Computed values

Q: What does HSEsol give for BeZnSe₂ in I4̄2d, no. 122?
A: The theoretical direct band gap is 3.45 eV, the theoretical band gap including spin-orbit coupling is 3.30 eV, the density is 4.99 g/cc and the formation energy with respect to competing phases is 11 meV/atom.